Calculated properties

According to r2SCAN+rVV10, the band of the bend of SiH bonded to B and two Si (mixed with the wag of BH2 bonded to two Si; the lower in wavenumber of 2 such; one mode per cell) at the reacting site after the step BH3(g) + H* → BH2* + H2(g) (at a surface Si atom) on H-covered Si(001)-2×1 (2.4 nm² cell) (remark: the product may have lower forms) has a harmonic normal-mode frequency of 562 cm⁻¹ and a harmonic wavenumber after deuteration (H → D) of 402 cm⁻¹.
According to r2SCAN meta-GGA, C(Si)-Na(i) in quartz (SiO2) (P3221) (charge +1, C1 symmetry, local vibrational mode: the 2nd highest of 5, in a phonon gap) (remark: its lab check passed, but had no case like this) has a mode frequency (harmonic) of 989 cm⁻¹ and an ω_harm (¹²C → ¹³C at the defect's C) of 974 cm⁻¹.